First-principles data

bulk crystalline Al0.67Sc0.33N with a wurtzite lattice (ordered alloy with zigzag chains of the rarer cation, at +1% biaxial strain in its (0001) plane) was studied in r2SCAN+rVV10 (remark: not checked against measurements), where its calculated bandgap energy equals 3.00 eV.
Pca2_1 HfO2 with 12.5 cat.% Al clustered on adjacent cation sites and compensating V_O on 3.12% of O sites (stress-free, Hf28Al4O62 cell, uniform polarization reversal with oxygen crossing the cation planes, through Pbcm) was studied in HSE06 on r2SCAN+rVV10 geometries, where its calculated bandgap energy (at the transition state) equals 5.27 eV.
VCl5 [P-1, No. 2] was studied in rev-vdW-DF2 (remark: has imaginary modes; on a k-mesh that can miss the band edges), where its calculated bandgap energy equals 0.97 eV.
single-layer WS2 stacked on polar single-layer CuBiP2S6 (2×2 on 1×1 cells, the polar layer strained to fit, the polar layer's dipole towards WS2, which lies on its side with the Cu) was studied in HSE06 on r2SCAN+rVV10 geometries (remark: not checked against measurements), where its calculated bandgap energy equals 2.27 eV.
Within LDA, Hf0.5Zr0.5O2, tetragonal, S.G. P42/nmc, 6.25% of cation sites occupied by Ce (clamped to the polar phase's (111) plane at +2% biaxial strain, in its own lowest orientation, one quasi-random Hf15Zr15Ce2O64 cell) (remark: not checked against measurements; the tetragonal cell is distorted, and is tetragonal only on average) is found to have a calculated bandgap energy (counting any defect levels) of 2.26 eV.
Hf0.5Zr0.5O2:(Ta,N) in the polar Pca2₁ phase, 3.12% cation-site Ta and 1.56% anion-site N (stress-free, one quasi-random Zr16Hf15TaO63N cell, uniform polarization reversal through the tetragonal structure) was studied in HSE06 on r2SCAN+rVV10 geometries, where its calculated bandgap energy (at the transition state) equals 5.30 eV.
HfO2 in the antipolar orthorhombic phase, space group Pbca (No. 61) (clamped to the polar phase's (001) plane at -2% biaxial strain, in its own lowest orientation) was studied in HSE06 on r2SCAN+rVV10 geometries (remark: not checked against measurements), where its calculated bandgap energy equals 6.02 eV.
Within HSE06 on r2SCAN+rVV10 geometries, wz-AlN with a cation-site B concentration of 4.17% ((0001) film at -1% biaxial strain, one quasi-random Al46B2N48 cell, uniform polarization reversal through the layered hexagonal structure) is found to have a calculated bandgap energy (at the transition state) of 4.93 eV.
Within LDA, antipolar o-Hf0.5Zr0.5O2 (Pbca) with Ti substituted at 6.25% of the cation sites (clamped to the polar phase's (111) plane at -1% biaxial strain, in its own lowest orientation, one quasi-random Hf15Zr15Ti2O64 cell) (remark: not checked against measurements) is found to have a calculated bandgap energy (counting any defect levels) of 3.11 eV.
F-doped rutile TiO2 with 4 F replacing O and 1 Ti vacancy per 8 formula units (lowest arrangement found, stress-free, space group C2/m) was studied in DD-PBE0 on r2SCAN+rVV10 geometries (remark: not checked against measurements), where its calculated bandgap energy equals 3.76 eV.
Within HSE06 on r2SCAN+rVV10 geometries, polar orthorhombic (Pca21) HfO2 with Gd on 6.25% of the cation sites and Nb on 6.25% of the cation sites (stress-free, one quasi-random Hf28Gd2Nb2O64 cell, lowest unconstrained path found for polarization reversal in 32 formula units) (remark: 4f levels left out) is found to have a calculated bandgap energy (at the transition state) of 4.85 eV.
tetragonal (P42/nmc) HfO2 with Al on 6.25% of the cation sites and compensating vacancies on 1.56% of the O sites (clamped to the polar phase's (001) plane at -2% biaxial strain, in its own lowest orientation, one quasi-random Hf30Al2O63 cell) was studied in LDA (remark: not checked against measurements; the tetragonal cell is distorted, and is tetragonal only on average), where its calculated bandgap energy (counting any defect levels) equals 4.10 eV.